Compound, Symmetry, Method, Formation energy [eV per atom]
La2SbS5Br, Pnma, r2SCAN meta-GGA, -1.63